DFT results

formula; space group; system; functional; remark; work function φ [eV]
tetragonal CaAu2Si2; I4/mmm, #139; (100) surface, 8.6 Å thin film; HSE06; -; 4.24
CrB-type ScSi; Cmcm, #63; (100) surface, 5.9 Å thin film; LDA; -; 4.11
monoclinic VPt3; P21/m, #11; (100) surface, 9.4 Å thin film; r2SCAN; -; 5.36
tetragonal W2RuPt; I4/mmm, #139; (100) surface, 7.8 Å thin film; r2SCAN+SOC; -; 4.77
hexagonal Sc3RhIn3Sn2; P-62m, #189; (10-10) surface, 6.3 Å thin film; r2SCAN+SOC; -; 4.05
DyTiGe; -; (001) film, about 8 Å thick, with Lu for the outermost Dy; PBEsol; -; 3.11
tetragonal Hf5MnFe4; P4/mmm, #123; (110) surface, 6.6 Å thin film; PBEsol; -; 4.35
AlB2-type MgB2; -; (10-11) surface, 10.6 Å thin film; rMS-RPBEl; -; 3.29
CaPtGeSi2; I4mm; (100) surface, 12.8 Å film; r2SCAN+SOC; -; 4.17
hexagonal Ta2N; P-31m, #162; (10-11) surface, 6.7 Å thin film; r2SCAN+SOC; -; 3.65
monoclinic HfZrTa2Se8; C2/m, #12; 2D sheet, 2-layer-thick film; optB88-vdW; -; 5.08
orthorhombic ZrPtGe; Pnma, #62; (001) surface, 7.7 Å thin film; HSEsol; -; 4.12
hexagonal La3Pd2NiSn3; P-62m, #189; (10-10) surface, 13.1 Å thin film; HSE06; -; 2.67
tetragonal YScCu; P4/nmm, #129; (101) surface, 11.1 Å thin film; r2SCAN+SOC; -; 2.79
tetragonal RhAg3Zn4; P4/mmm, #123; (110) surface, 8.6 Å thin film; HSE06; -; 4.54
AuSn; Pnma; (001) surface, 8.3 Å film; r2SCAN; -; 4.50
tetragonal Sr2MgAu; P4/mmm, #123; (110) surface, 13.4 Å thin film; LDA; -; 2.86
orthorhombic Ag5Al; Cmmm, #65; (010) surface, 6.0 Å thin film; SOGGA; doubtful; 4.39
tetragonal ScFeAl2; P4/mmm, #123; (110) surface, 8.3 Å thin film; HSE06; -; 3.50
monoclinic ScIrGa2; P21/m, #11; (001) surface, 14.4 Å thin film; r2SCAN+SOC; -; 3.44
tetragonal Ta8Pt; I4/mmm, #139; (100) surface, 14.4 Å thin film; r2SCAN; -; 3.96
Sc2AsSe; R-3m; (11-20) surface, 9.5 Å film; HSE06; -; 3.22
tetragonal La2Sc4Ge3O2; I4/mmm, #139; (101) surface, 8.4 Å thin film; LDA; -; 2.80
Y6PSe3S2; C2/m; (010) surface, 17.7 Å film; r2SCAN+rVV10; -; 2.57